Calculations on a Zn atom (bonded to 5 O; to 4 O without the defect; 3.79 Å from the defect) at an O vacancy (charge +2; the missing O was bonded to 1 In, 2 Ga and 1 Zn; nearest metals Ga at 1.9 Å, Ga at 2.0 Å, Zn at 2.1 Å, In at 2.5 Å and Zn at 3.7 Å) in low-density a-InGaZnO4 model with ρ = 5.24 g·cm⁻³ with LAK on r2SCAN geometries (remark: such values missed their lab check; a learned potential made the glass; includes a lasting rearrangement of the glass) yield a QCC C_Q for Zn-67 of -27.8 MHz.